Calculated properties

Crystal & Space group & Method & Real part of the dielectric function at 633 nm & ε″(633 nm) \\
\hline
Ca1 Eu1 Fe1 Nb1 O6 & F$\bar{4}$3m & r2SCAN+U & 5.3 & 0.83 \\